When rhombohedral Be2F8PbTl2 [#166] is calculated with r2SCAN+rVV10, the in-plane (ab) hole effective mass is 4.1 mₑ and the hole effective mass along [001] is 5.4 mₑ. When tetragonal ordered Mg0.5Zn2.5Ag2 [#123] is calculated with r2SCAN meta-GGA, the mean atomic volume is 16 Å3/atom. We ran r2SCAN meta-GGA on orthorhombic AsGaMg [#63] and found that its rigidity modulus is 31.3 GPa, its modulus of elasticity in tension is 80.6 GPa, its ν is 0.29, its mass per unit volume is 4.57 g cm⁻³, its hydrostatic bulk modulus is 63.4 GPa and its universal anisotropy factor AU is 1.6. When orthorhombic Ge4Li4Sm3 [#71] is calculated with r2SCAN meta-GGA, the average QTAIM atomic volume of Li is 3.5 Å³, the average QTAIM atomic volume of Sm is 20.8 Å³ and the average QTAIM atomic volume of Ge is 34.8 Å³. We ran r2SCAN+rVV10 shifted to the HSE06 gap on C16H15N3O [P-1] and found that its index of refraction at 31° to the a-axis for a wavelength of 589 nm is 1.72, its RI at 589 nm (17° from the c axis) is 1.80 and its real part of the refractive index at 589 nm with the electric field 45° off the b axis is 1.92. We ran r2SCAN meta-GGA on cubic GaHfRh2 [#225] and found that its D(EF) is 0.69 per eV per atom. When tetragonal Mn3Pt12W [#123] is calculated with r2SCAN meta-GGA, the total magnetic moment per atom is 0.9 μB/atom. When tetragonal B2C5Dy5 [#130] is calculated with r2SCAN meta-GGA, the bulk elastic modulus is 119 GPa. When Ir2In2Ga [Ibam] is calculated with r2SCAN meta-GGA, the Ir 5d orbital occupancy per atom is 8.1, the Ir 5d-band center vs. EF (occupied states) is -2.64 eV, the In 5s orbital occupancy per atom is 1.1, the In 5s-band center vs. EF (occupied states) is -6.05 eV, the In 5p orbital occupancy per atom is 2.0 and the In 5p-band center vs. EF (occupied states) is -3.83 eV. We ran HSE06 hybrid DFT on tetragonal Ni2Sb2ScZr [#122] and found that its theoretical band gap in the presence of spin-orbit coupling is 0.00 eV. We ran r2SCAN meta-GGA on NbAl2 [Cmmm] and found that its D(EF) is 0.42 per eV per atom. We ran r2SCAN meta-GGA on tetragonal GaScY2 [#123] and found that its Ga 4p orbital occupancy per atom is 2.3 and its Ga 4p-band center vs. EF (occupied states) is -1.82 eV. When Pd7InSi2 [I4/mmm] is calculated with r2SCAN meta-GGA, the closest Pd–Si contact distance is 2.41 Å and the closest Pd–In contact distance is 2.81 Å. When orthorhombic AuTe3Y4 [#65] is calculated with r2SCAN+rVV10, the theoretical band gap in the presence of spin-orbit coupling is 0.00 eV. When monoclinic AgCl6Ir [#5] is calculated with r2SCAN+rVV10, the largest on-site spin moment (sphere-integrated) is 0.47 Bohr magnetons. We ran r2SCAN+rVV10 on beta-KrF2 [P42/mnm] and found that its energy separation between the two highest valence bands is 0.74 eV.